Computed values

r2SCAN meta-GGA gives the (201) surface plane of orthorhombic Sc3AgS (Pnma) a work function of 3.11 eV.
r2SCAN meta-GGA gives the (0001) surface plane of trigonal Li2Ni3Zn4 (P-3m1) (spin-restricted) a work function of 2.70 eV.
r2SCAN meta-GGA predicts that the (110) surface plane of orthorhombic NbV2B4 (Immm) has a work function of 4.48 eV.
r2SCAN meta-GGA gives the (123) surface plane of orthorhombic Sr3Mg7Ga4 (Immm) a work function of 3.39 eV.
r2SCAN meta-GGA predicts that the (121) surface of Sc3Cu4Si4 (Immm) has a work function of 4.32 eV.
r2SCAN meta-GGA gives the (100) surface plane of tetragonal HfNi2ZnAl4 (I4/mmm) (spin-restricted) a work function of 4.42 eV.
DFT (PBEsol) gives the (210) surface plane of tetragonal HfTi4Bi4 (I4/m) a work function of 4.14 eV.
r2SCAN meta-GGA gives the (20-1) surface plane of monoclinic Pd5Se2 (C2/c) a work function of 5.07 eV.